First-principles data

BeCN2 (Cmc2_1), temperature: 300 | self-consistent phonons (a learned potential corrected by r²SCAN, on DFT's structure as the potential relaxed it when warm) | SCPH lowest static phonon frequency of the superlattice at 300 K with an interatomic potential corrected to the r2SCAN level: 47 cm^-1 | lowest static phonon frequency among unit-cell-doubling modes at 300 K from SCPH using an r²SCAN-corrected interatomic potential: 82 cm^-1 | static frequency of the lowest Γ-point optical phonon at 300 K from SCPH with an r2SCAN-corrected potential: 269 cm^-1 | SCPH static frequency of the lowest Γ-point optical mode (if polar) at 300 K with an r2SCAN-corrected MLIP: 269 cm^-1 | SCPH anharmonicity parameter σ at T = 300 K with quantum nuclear motion, using an interatomic potential corrected to the r2SCAN level: 0.20 | SCPH atomic volume at 300 K using an r2SCAN-corrected potential: 7.65 Å3/atom